First-principles data

LaBaNO [Pmc2<sub>1</sub>], V<sub>Ba</sub><sup>×</sup> center, 32-atom cell, from the pure elements; PBEsol+D3(BJ) (remark: doubtful: it includes the strain energy of another functional's geometry); formation energy 6.20 eV
WTiSi [Pnma], V<sub>Si</sub><sup>×</sup> center, 24-atom cell, from the pure elements; r²SCAN+SOC; formation energy 3.75 eV
Ni<sub>3</sub>PdTiZr<sub>2</sub>As<sub>4</sub> [P1], V<sub>As</sub><sup>×</sup> center (9-fold site), 33-atom cell, from the pure elements; PET-OMAD-S (machine-learned potential); formation energy 2.98 eV
TiAg2Al9 [P4/mmm], neutral Al vacancy (site 2 of 4), 48-atom cell, from the pure elements; PET-OMAD-S (machine-learned potential); formation energy 0.32 eV
MoV<sub>2</sub> [Fd-3m], neutral antisite vanadium on the Mo sublattice, 24-atom cell, Mo-rich; MS1; formation energy -0.04 eV
CdO [Pm-3n], neutral O vacancy, 24-atom cell, Cd-rich; HSE (remark: doubtful: it includes the strain energy of another functional's geometry); formation energy 0.68 eV
Cd2InSbO6 [R3], neutral Sb-on-Cd antisite (6-fold site), 30-atom cell, from the pure elements; SevenNet-0+D3(BJ) (machine-learned potential); formation energy 0.47 eV
NaSrRhF6 [No. 149], neutral interstitial Cu atom, supercell size: 27 atoms, reference: pure elements; r²SCAN+D3(BJ); formation energy 2.10 eV
AlCdLa<sub>3</sub>S<sub>7</sub> [P6<sub>3</sub>], Cd<sub>i</sub><sup>×</sup> center, 24-atom cell, from the pure elements; AM05 (remark: doubtful: it includes the strain energy of another functional's geometry); formation energy 2.56 eV
VZrAt<sub>6</sub> [P-31m], Zr<sub>i</sub><sup>×</sup> center, 24-atom cell, from the pure elements; r²SCAN+D3(BJ); formation energy 0.83 eV
Zn<sub>2</sub>Ni<sub>6</sub>Ge [P-62m], Ge<sub>Ni</sub><sup>×</sup> center (12-fold site), 27-atom cell, from the pure elements; SOGGA (remark: doubtful: it includes the strain energy of another functional's geometry); formation energy 0.00 eV
BiY<sub>4</sub>As<sub>2</sub>Se [P2/m], V<sub>As</sub><sup>×</sup> center (site 1 of 2), 32-atom cell, from the pure elements; r²SCAN+D3(BJ)-ATM; formation energy 4.54 eV
Zn<sub>3</sub>PtSr<sub>2</sub>Ge<sub>4</sub> [P-4m2], Ge<sub>Zn</sub><sup>×</sup> center (5-fold site), 30-atom cell, from the pure elements; SevenNet-0 (machine-learned potential); formation energy 0.24 eV
AuPd<sub>14</sub>Nb [P4/mmm], Au<sub>Pd</sub><sup>×</sup> center (site 2 of 5), 32-atom cell, from the pure elements; r²SCAN; formation energy -0.27 eV
LaPd3In2 [P63/mmc], neutral La interstitial, 36-atom cell, from the pure elements; MS-B86bl (remark: doubtful: it includes the strain energy of another functional's geometry); formation energy 1.89 eV
Cd2Hg2STe3 [Pmm2], neutral H interstitial, 32-atom cell, from the pure elements; AM05 (remark: doubtful: it includes the strain energy of another functional's geometry); formation energy 0.65 eV